With DFT-r2SCAN, we obtain for BaGeSi<sub>3</sub>O<sub>9</sub> [P-6c2, no. 188] (absolute temperature 300 K) a median heat-carrier MFP of 13 nm, a median v<sub>g</sub> of heat-carrying phonons of 3.1 km s⁻¹ and a median lifetime of heat-carrying phonons of 5.2 ps.

With r2SCAN+U, we obtain for zinc cobaltite (ZnCo<sub>2</sub>O<sub>4</sub>) [Fd-3m, no. 227] (absolute temperature 600 K) a median heat-carrier MFP of 80 nm, a median v<sub>g</sub> of heat-carrying phonons of 3.8 km s⁻¹ and a median lifetime of heat-carrying phonons of 17 ps.

With DFT-r2SCAN, we obtain for NaNbS<sub>2</sub> [P6<sub>3</sub>/mmc, no. 194] (absolute temperature 600 K) a median heat-carrier MFP of 16 nm, a median v<sub>g</sub> of heat-carrying phonons of 3.2 km s⁻¹ and a median lifetime of heat-carrying phonons of 5.0 ps.

Calculations on CuScS<sub>2</sub> [P3m1, no. 156] (absolute temperature 600 K) with DFT-r2SCAN yield a median heat-carrier MFP of 28 nm, a median v<sub>g</sub> of heat-carrying phonons of 2.9 km s⁻¹ and a median lifetime of heat-carrying phonons of 8.2 ps.

With DFT-r2SCAN, we obtain for Zr<sub>9</sub>S<sub>2</sub> [I4<sub>1</sub>/amd, no. 141] (absolute temperature 600 K) a median heat-carrier MFP of 29 nm, a median v<sub>g</sub> of heat-carrying phonons of 2.8 km s⁻¹ and a median lifetime of heat-carrying phonons of 9.6 ps.

Calculations on Ca3Mo2O7 [Cc] (at 600 K) with r2SCAN+U yield a median heat-carrier MFP of 18 nm, a median v<sub>g</sub> of heat-carrying phonons of 3.4 km s⁻¹ and a median lifetime of heat-carrying phonons of 4.8 ps.

With DFT-r2SCAN, we obtain for Y<sub>3</sub>(SeO<sub>3</sub>)<sub>4</sub>F [P6<sub>3</sub>, no. 173] (absolute temperature 300 K) a median heat-carrier MFP of 16 nm, a median v<sub>g</sub> of heat-carrying phonons of 2.1 km s⁻¹ and a median lifetime of heat-carrying phonons of 5.5 ps.

Calculations on CaGaB<sub>3</sub>O<sub>7</sub> [Cmme, no. 67] (absolute temperature 300 K) with DFT-r2SCAN yield a median heat-carrier MFP of 24 nm, a median v<sub>g</sub> of heat-carrying phonons of 4.8 km s⁻¹ and a median lifetime of heat-carrying phonons of 4.4 ps.

Calculations on Ti<sub>2</sub>O(PO<sub>4</sub>)<sub>2</sub> [C2/m, no. 12] (absolute temperature 600 K) with DFT-r2SCAN yield a median heat-carrier MFP of 5.8 nm, a median v<sub>g</sub> of heat-carrying phonons of 3.6 km s⁻¹ and a median lifetime of heat-carrying phonons of 1.5 ps.

With r2SCAN+rVV10, we obtain for Ba4SnP4 [P42/nmc] (at 600 K) a median heat-carrier MFP of 28 nm, a median v<sub>g</sub> of heat-carrying phonons of 2.0 km s⁻¹ and a median lifetime of heat-carrying phonons of 12 ps.

With r2SCAN+U, we obtain for Li<sub>2</sub>VF<sub>6</sub> [P4<sub>2</sub>/mnm, no. 136] (absolute temperature 300 K) a median heat-carrier MFP of 5.7 nm, a median v<sub>g</sub> of heat-carrying phonons of 2.8 km s⁻¹ and a median lifetime of heat-carrying phonons of 2.1 ps.

With DFT-r2SCAN, we obtain for RbLuBeF6 [P21/m] (at 300 K) a median heat-carrier MFP of 22 nm, a median v<sub>g</sub> of heat-carrying phonons of 2.3 km s⁻¹ and a median lifetime of heat-carrying phonons of 8.1 ps.